MoN2Ti (P-6m2, no. 187) / DFT (r2SCAN) / density of states N(E) averaged over approximately EF ± 0.4 eV: 0.465 states/eV per atom
ordered Sr0.5Ca0.5FeO2 (P4/mmm, no. 123), superlattice period 1 + 1 / revPBE / density of states N(E) averaged over approximately EF ± 0.4 eV: 0.440 states/eV per atom / spin polarization around the Fermi energy: -58.09 % / largest local magnetic moment (spin contribution): 2.721 Bohr magnetons
GeNiPtSi (Pm, no. 6), superlattice period 1 + 1 / DFT-PBE / density of states N(E) averaged over approximately EF ± 0.4 eV: 0.290 states/eV per atom
As4CoMn (P2/m, no. 10) / LDA (VWN) / density of states N(E) averaged over approximately EF ± 0.4 eV: 0.481 states/eV per atom / spin polarization around the Fermi energy: -34.03 % / largest local magnetic moment (spin contribution): 0.545 Bohr magnetons
FeCuNi2 (P2/m) / RPBE / density of states N(E) averaged over approximately EF ± 0.4 eV: 0.975 states/eV per atom / spin polarization around the Fermi energy: -62.05 % / largest local magnetic moment (spin contribution): 2.868 Bohr magnetons
MgAu3 (P63/mmc) / DFT-PBE (remark: doubtful) / density of states N(E) averaged over approximately EF ± 0.4 eV: 0.308 states/eV per atom
CoFeNiPt (Pmmm, no. 47) / DFT (LDA) / density of states N(E) averaged over approximately EF ± 0.4 eV: 0.934 states/eV per atom / spin polarization around the Fermi energy: -34.71 % / largest local magnetic moment (spin contribution): 2.737 Bohr magnetons
MoReS2Se2 (Cm, no. 8) / DFT (LDA) / density of states N(E) averaged over approximately EF ± 0.4 eV: 0.395 states/eV per atom